Stillinger-Weber (force field) gives ordered Cd0.75Hg0.25Se0.5S0.25Te0.25 (Cm) a vt (polycrystal) of 2.058 km/s and a Debye characteristic temperature from elastic data of 223.8 K.
PBEsol gives HfO8Si2Sn (Cmm2) a vt (polycrystal) of 4.429 km/s and a Debye characteristic temperature from elastic data of 680.9 K.
PBEsol gives AcLu3O6 (Cm) a vt (polycrystal) of 2.214 km/s and a Debye characteristic temperature from elastic data of 307.7 K.
SevenNet-0 (machine-learned potential) gives InSSe2Y (Cc) a vt (polycrystal) of 1.546 km/s and a Debye characteristic temperature from elastic data of 173.4 K.